bare Ru(0001), reaction [C3H7O]* + HfCp(NMe2)3 → NMe2* + [C3H7O]Hf(C5H5)(NMe2)2 (HfCp(NMe2)3 = (cyclopentadienyl)tris(dimethylamido)hafnium) at a full inhibitor layer of isopropanol (bound by iPrOH → C3H7O* + ½ H2; 3.8 per nm²), 1.57 nm² cell | optB88-vdW//r2SCAN+rVV10 (remark: not checked against measurements; the separated products may be too high) | reaction energy (from the separated reactants to the separated products): -0.06 eV
reaction Mo(C2H5)Cp2Cl* → Mo(C2H4)Cp2Cl* + H* on Mo(110) | rev-vdW-DF2 (remark: this method puts whole depositions too far uphill) | reaction energy (each species adsorbed separately): -1.12 eV
the reaction PH2* → PH* + H* on Si-terminated IrSi(011) (axes b < a < c) | optB88-vdW//rev-vdW-DF2 (remark: not checked against measurements) | reaction energy (each species adsorbed separately): -0.02 eV
reaction AlCpI2* → AlI2* + (Cp)* on Al/Ni-terminated NiAl(110) | r2SCAN+rVV10//rev-vdW-DF2 (remark: this method puts whole depositions too far uphill) | reaction energy (each species adsorbed separately): -0.23 eV
methylated amorphous SiO2 (a model of SiOCH), with 2.8 Si-CH3 and 1.4 OH per nm², reaction O-H* + HfCl4 → O-HfCl3* + HCl, 1.45 nm² cell | optB88-vdW//r2SCAN+rVV10 (remark: not checked against measurements; one patch of a glass that a learned potential made; the slab may have a lower form) | reaction energy (from the separated reactants to the adsorbed products): -0.66 eV | reaction energy (from the separated reactants to the separated products): -0.29 eV | reaction energy (from the separated reactants to the separated products, with the surface annealed): -0.42 eV | desorption energy of the gaseous product: 0.37 eV
bare Cu(111) surface, reaction Zr(NMe2)4 → C8H23N4Zr* + H* (by C-H scission; Zr(NMe2)4 = tetrakis(dimethylamido)zirconium) at a full inhibitor layer of acetic acid (bound by AcOH → C2H3O2* + ½ H2; 6.7 per nm²), less one molecule per cell,, 1.48 nm² periodic slab model | r2SCAN+rVV10 (remark: not checked against measurements; the inhibitors move aside, over an unknown barrier) | reaction energy (from the separated reactants to the adsorbed products): -1.13 eV
OH-terminated amorphous HfO2 (6.7 OH nm⁻²), reaction C2H3O2* + H2 → AcOH + H* at a full inhibitor layer of acetic acid (bound by AcOH + OH* → C2H3O2* + H2O; 6.7 per nm²), 1.19 nm² periodic slab model | rev-vdW-DF2//r2SCAN+rVV10 (remark: r2SCAN+rVV10 missed its lab check on layers' densities and losses; one patch of a glass that a learned potential made) | reaction energy (from the separated reactants to the adsorbed products): 1.73 eV | reaction energy (from the separated reactants to the separated products): 2.29 eV | desorption energy of the gaseous product: 0.56 eV
Ti(NH2)I3* → Ti(HI)(NH)I2* on N/Ti-terminated TiN(100) | optB88-vdW//rev-vdW-DF2 (remark: this method puts whole depositions too far uphill) | reaction energy (each species adsorbed separately): 2.24 eV